| formula | symmetry | functional | result | experiment |
|---|---|---|---|---|
| Co3Fe2Si | P-3m1 | r2SCAN meta-GGA | rigidity modulus 122 GPa; Young's modulus 307 GPa | - |
| Mn2Pd3S6 | R-3m | r2SCAN meta-GGA | rigidity modulus 19 GPa | - |
| LaMoN3 | Ama2 | r2SCAN meta-GGA | rigidity modulus 60 GPa; Young's modulus 154 GPa | - |
| GdRuO4 | Pca21 | r2SCAN meta-GGA | rigidity modulus 71 GPa; Young's modulus 187 GPa | - |
| BeFe3TiW | P63mc | r2SCAN meta-GGA | rigidity modulus 100 GPa; Young's modulus 255 GPa | - |
| GaNiSc2 | Fm-3m | r2SCAN meta-GGA | rigidity modulus 44 GPa; Young's modulus 115 GPa | - |
| BaPbSn | Pnma | r²SCAN+rVV10 | rigidity modulus 15 GPa; Young's modulus 38 GPa | - |
| AgInS2 | I41/amd | r2SCAN meta-GGA | rigidity modulus 29 GPa; Young's modulus 76 GPa | - |
| Co2FeAl | P4/mmm | r2SCAN meta-GGA | rigidity modulus 120 GPa; Young's modulus 300 GPa | - |
| MoMnCo2B2 | P21/m | r2SCAN meta-GGA | rigidity modulus 151 GPa; Young's modulus 377 GPa | - |
| Al2CaPt | Cmcm | r2SCAN meta-GGA | rigidity modulus 46 GPa; Young's modulus 112 GPa | - |
| HfTiC | P4/mmm | r2SCAN meta-GGA | rigidity modulus 127 GPa; Young's modulus 310 GPa | - |
| Bi2Ir2O7 | Fd-3m | r2SCAN meta-GGA | rigidity modulus 89 GPa; Young's modulus 234 GPa | - |
| rock-salt CsF | Fm-3m | r2SCAN meta-GGA | rigidity modulus 11 GPa; Young's modulus 28 GPa | shear modulus = 9.61 GPa (NaCl structure, polycrystal, 298 K, Voigt-Reuss-Hill average of single-crystal constants, from single-crystal elastic constants), Young's modulus = 25.41 GPa (NaCl structure, polycrystal, 298 K, Voigt-Reuss-Hill average of single-crystal constants, from single-crystal elastic constants) |
| AgNdRaTe3 | Cmcm | r²SCAN+rVV10 | rigidity modulus 19.1 GPa; Young's modulus 49.2 GPa | - |
| Cd4CsFe5S12 | P1 | r2SCAN meta-GGA | rigidity modulus 15 GPa; Young's modulus 38 GPa | - |
| CaCrO6SrTi | Pc | r²SCAN+U | rigidity modulus 104 GPa; Young's modulus 263 GPa | - |
| GeH2MgO4 | P21 | r²SCAN+rVV10 | rigidity modulus 110 GPa; Young's modulus 266 GPa | - |
| ZnSnSb2 | F-43m | r²SCAN+rVV10 | rigidity modulus 23 GPa; Young's modulus 59 GPa | - |
| Pb4Fe3InO4(BO3)4 | P-1 | r²SCAN+U+rVV10 | rigidity modulus 36 GPa; Young's modulus 94 GPa | - |
| wurtzite CoO | - | r²SCAN+U | rigidity modulus 35 GPa; Young's modulus 97 GPa | CoO (cubic, Fm-3m): shear modulus = 70 GPa (293 K, polycrystal average from single-crystal data), Young's modulus = 186 GPa (polycrystal, 293 K, isotropic average from single-crystal data) |
| Mn3S4 | C2/m | r²SCAN+rVV10 | rigidity modulus 11 GPa; Young's modulus 30 GPa | - |
| AlMn4Nb2Ti | P4/mmm | r2SCAN meta-GGA | rigidity modulus 54 GPa; Young's modulus 137 GPa | - |
| Co2CuInNiTi3 | Pmm2 | r2SCAN meta-GGA | rigidity modulus 69 GPa; Young's modulus 179 GPa | - |
| Lu3ZnN | Pm-3m | r2SCAN meta-GGA | rigidity modulus 80 GPa; Young's modulus 190 GPa | - |
| Cu4Y3 | Immm | r2SCAN meta-GGA | rigidity modulus 15 GPa; Young's modulus 43 GPa | - |
| Ti6Mn6Fe3Ga2Si | P-3m1 | r2SCAN meta-GGA | rigidity modulus 92 GPa; Young's modulus 216 GPa | - |
| AlMg2NbO6 | R3 | r2SCAN meta-GGA | rigidity modulus 106 GPa; Young's modulus 270 GPa | - |
| CrO6V3 | P1 | r²SCAN+U | rigidity modulus 99 GPa; Young's modulus 260 GPa | - |
| AsCoFe | F-43m | r2SCAN meta-GGA | rigidity modulus 63 GPa; Young's modulus 169 GPa | - |
| full-Heusler Co2ScSi | - | r2SCAN meta-GGA | rigidity modulus 99 GPa; Young's modulus 248 GPa | - |
| NNbSe | R-3m | r²SCAN+rVV10 | rigidity modulus 34 GPa; Young's modulus 86 GPa | - |